First-principles data

## double perovskite cesium sodium yttrium chloride
DFT-PBEsol results
remark: doubtful
hole mass (harmonic mean over directions): 1.906 m_e